gaseous P2⁺, doublet, cation of: diphosphorus by ωB97X-D3(BJ) => Hirshfeld net atomic charge on each phosphorus 0.50 e, Hirshfeld atomic spin population of each P 0.50